Calculated properties

When the (11-20) face of aluminum monoxycarbide [#187] (film thickness 8.6 Å) is calculated with HSE06@PBE, the electron affinity is 2.37 eV.

When Te-site P (site 4 of 6) in BiSb3Te6 [#160] (16.7% P doping) is calculated with PBE+D4, the calculated gap between filled and empty levels is 0.000 eV.

When a two-dimensional structure of WMoS4 is calculated with DFT-PBE, the energy of formation is -0.69 eV/atom.

We ran rev-vdW-DF2 on Ga6As5N [#157] (remark: doubtful: it includes the strain energy of another functional's geometry) and found that its energy of formation is -0.25 eV/atom.

We ran DFT-PBEsol on Hf2ZrTiO8 [#3] and found that its calculated widest gap near the Fermi level is 3.020 eV and its calculated gap between filled and empty levels is 3.020 eV.

We ran DFT-PBEsol on LaYNb2O8 [#3] and found that its mean electron mass is 1.79 m_e.

We ran r2SCAN+rVV10 on a two-dimensional structure of H4FeMnO4 [#10] (number of layers: 2) (remark: not the ground state) and found that its largest spin moment on one atom is 4.266 μB.

We ran DFT (LDA) on F-site Cl in rhombohedral iron(III) fluoride (substitution level 1/24) (remark: not the ground state) and found that its calculated gap between filled and empty levels is 0.076 eV.